Calculated properties

Q: What does DD-RSH-CAM give for beta-Si3N4 in P6_3/m?
A: The bandgap calculated with the DD-RSH-CAM functional is 6.92 eV.
As measured, Si3N4 (amorphous) has a band gap of 5.0 eV (approximate value).